Calculated properties

crystal; symmetry; functional; remark; heat of formation [eV atom⁻¹]; experiment
KAg₃Cl₂F₄; Cmmm, No. 65; GGA-PBEsol; -; -1.14; -
Sc2AsPO6; R3m; rSCAN; -; -2.63; -
ordered AlP₀.₂Sb₀.₈; Imm2, No. 44; SCAN; doubtful: it includes the strain energy of another functional's geometry; -0.28; -
La₃Al₂Ge₄; C2/m, No. 12; r2SCAN meta-GGA; -; -0.73; -
ordered CdSi₀.₇₅Ge₀.₂₅PAs; P1, No. 1; r2SCAN meta-GGA; -; -0.22; -
YLu₃Sc₄In₄O₂; Amm2, No. 38; r2SCAN meta-GGA; -; -1.33; -
ordered GaAlTe₂.₅Se₀.₅; P1, No. 1; PET-OMat-S (machine-learned potential); -; -0.44; -
Ba₂SrY₃Ag₃In₃; Imm2, No. 44; PET-OMAD-S (machine-learned potential); -; -0.24; -
Y₂Nb₃C₄; C2/m, No. 12; GGA-PBEsol; -; -0.59; -
Li₂SiO₃; Cmc2₁, No. 36; revTPSS; doubtful: it includes the strain energy of another functional's geometry; -2.57; formation enthalpy = -1648.5 kJ/mol (298 K)
Ga3Al2PAs4; Cm; r2SCAN meta-GGA; -; -0.54; -
Nb3IrPt2; P4/mmm; r2SCAN meta-GGA; -; -0.68; -